Compound; Symmetry; Case; Method; Result
Ag3Ru4; R-3m; -1% biaxial strain in the (0001) plane; PET-MAD-S 1.6 (machine-learned potential); "energy relative to the unstrained cell 4.694 meV/atom; mean in-plane stress, positive in tension -5.163 GPa"
Co3RuAg6Cu6; Pm; -0.5% [100] uniaxial strain; PET-OMat-S (machine-learned potential); "energy relative to the unstrained cell 0.141 meV/atom; uniaxial stress, positive in tension -0.615 GPa"
CdAl4As2P2S; Pm; -0.75% equibiaxial strain in (001); MACE-MPA-0 (machine-learned potential); "energy relative to the unstrained cell 1.248 meV/atom; mean in-plane stress, positive in tension -1.186 GPa"
RuO4 (ruthenium tetroxide); C2/c; -2% equibiaxial strain in (001); r2SCAN+D3(BJ); "energy relative to the unstrained cell 2.063 meV/atom; mean in-plane stress, positive in tension -0.844 GPa"
ZrNbO4; R-3m; ε = +2% along [0001], all other strain components zero; PET-MAD-S 1.6 (machine-learned potential); "energy relative to the unstrained cell 4.886 meV/atom; uniaxial stress, positive in tension 7.143 GPa"
A15 Cr3Pt; -; +2.25% equibiaxial strain in (111); PET-OMat-S (machine-learned potential); "energy relative to the unstrained cell 3.015 meV/atom; mean in-plane stress, positive in tension 1.641 GPa"
Ti2Nb3Ru5; P4/mmm; shear strain of +1.5% between the [001] and [110] directions; PET-MAD-S 1.6 (machine-learned potential); "energy relative to the unstrained cell 0.763 meV/atom; shear stress 1.037 GPa"
Bi3As5Te6; Pm; +1% equibiaxial strain in (001); DFT (r2SCAN); "energy relative to the unstrained cell 1.196 meV/atom; mean in-plane stress, positive in tension 0.633 GPa"
pyrochlore bismuth stannate; Fd-3m; +1% [110] uniaxial strain; PET-MAD-S 1.6+D3(BJ) (machine-learned potential); "energy relative to the unstrained cell 0.836 meV/atom; uniaxial stress, positive in tension 1.957 GPa"
Ba2WO5; Pnma; +0.5% equibiaxial strain in (001); PET-OMAD-S (machine-learned potential); "energy relative to the unstrained cell 0.323 meV/atom; mean in-plane stress, positive in tension 0.698 GPa"
CaTcF6; R-3; -2% equibiaxial strain in (0001); PET-MAD-S 1.6 (machine-learned potential); "energy relative to the unstrained cell 1.565 meV/atom; mean in-plane stress, positive in tension -0.681 GPa"
cubic titanium disulfide; Fd-3m; ε = -2.4% along [001], all other strain components zero; DFT (PBEsol); "energy relative to the unstrained cell 3.709 meV/atom; uniaxial stress, positive in tension -2.104 GPa"